First-principles data

Crystal, Space group, Case, Method, Remark, Surface energy γ [J m-2]
KBiSSe(11-20) surface, No. 160, 8.3 Å thick film, LDA, doubtful: it includes the strain energy of another functional's geometry, 0.46
Ag2CuIn4, C2/m, "(100) surface, 11.9 Å film", r²SCAN, -, 0.79
Nb3CN2, P21, "(010) surface, 15.6 Å film", r2SCAN+D3(BJ), -, 2.96
YRh2Zn2, P4/mbm, "(101) surface, 11.2 Å film", MACE-MPA-0 (machine-learned potential), "doubtful: the cell, or its vacuum, may be too small for this result", 0.89
Bi2Ti2O7(110) surface, No. 12, 11.2 Å thick film, LDA, doubtful: it includes the strain energy of another functional's geometry, 0.71
Sr2ScO3Cl(100) surface, No. 129, 10.2 Å thick film, r²SCAN, -, 0.87
cubic Mg2Si(311) surface, -, 11.4 Å thick film, HSE12s, doubtful: it includes the strain energy of another functional's geometry, 1.24
Rh3Ga(100) surface, No. 59, 6.6 Å thick film, PBEsol, -, 1.87
Zr2CrZn(110) surface, No. 123, 11.5 Å thick film, r2SCAN+rVV10, doubtful: the reference from which the result counts may be unsound, 1.54
Li2O(110) surface, No. 136, 9.1 Å thick film, r²SCAN, -, 0.77
TiRu3P2, Pmc21, "(010) surface, 6.8 Å film", HSE06, doubtful: it includes the strain energy of another functional's geometry, 2.49
AgCu5(110) surface, No. 123, 5.6 Å thick film, r2SCAN+SOC, doubtful: it includes the strain energy of another functional's geometry, 1.50
rutile MgF2(110) surface, -, 13.1 Å thick film, PET-MAD-S 1.6 (machine-learned potential), -, 0.77
HfNi4P2(001) surface, No. 136, 7.1 Å thick film, PBEsol, -, 2.26
NbRhPt3, Cmcm, "(001) surface, 3.9 Å film", PBEsol, -, 2.57
RuRhNi2(100) surface, No. 119, 3.6 Å thick film, r2SCAN+rVV10, -, 3.04